A defect pair of C incorporated on the B sublattice and Si incorporated on the B sublattice in BN (boron nitride) (F-43m, No. 216) (charge +1, spin 1/2, about Cs symmetry, nucleus: B with 4 N at 1.55 to 1.61 Å, 2.58 Å from the atom with the most spin, mean of 2 alike) was studied in HSE06 (remark: this charge is never the stable one), where its ¹¹B nuclear quadrupole coupling eQV_zz/h equals 0.54 MHz, its η_EFG equals 0.15, its site spin magnetisation (Voronoi-cell integration) equals 0.009 electrons, its spin-up minus spin-down s occupation in the atom's PAW sphere equals 0.001 electrons and its atomic p spin population ρ_p (PAW sphere) equals 0.005 electrons.